Simulation summary

decomposition of adsorbed CH3CH(CH2)NC(CH2)NC(CH3)CH3 to adsorbed CH3CH(CH2)NC(CH2)N and adsorbed CH3CCH3 on Ni/Si-terminated NiSi(111) | harmonic transition-state theory on optB88-vdW//rev-vdW-DF2 (remark: the same calculation in rev-vdW-DF2 missed its lab check on barriers) | log10 of the reverse rate constant in s⁻¹ at 300 °C, per site at unit coverages: 4.9
reaction TaI5* + AlH2* → TaI4* + AlH2I* on the Al-terminated Al3Ta(110) surface | harmonic transition-state theory on rev-vdW-DF2 (remark: this method missed its lab check on barriers; further bonds break past the saddle) | log10 of the reverse rate constant in s⁻¹ at 300 °C, per site at unit coverages: -2.7
decomposition of adsorbed Al(CH3CH(CH2)CH3)2(Me-amd) to adsorbed Al(CH3CH(CH2)CH3)2 and adsorbed Me-amd on the Al/Rh-terminated (110) surface of RhAl, Me-amd: N,N'-dimethylacetamidinate | harmonic transition-state theory on RPBE//rev-vdW-DF2 | log10 of the reverse rate constant in s⁻¹ at 300 °C, per site at unit coverages: 6.2 | log10 γ at 300 °C, γ = reaction probability per gas-surface collision: -14.7
MoF6* → MoF5* + F* on Mo(110) precovered with 23.2 B/nm², 1.12 nm² cell | harmonic transition-state theory on rev-vdW-DF2 (remark: this method missed its lab check on clean surfaces' barriers; a ligand has nearly left the adsorbed molecule; only an estimate, as no saddle converged; may be too fast, as any rise to the separated fragments isn't counted) | log10 of the reverse rate constant in s⁻¹ at 300 °C, per site at unit coverages: -1.6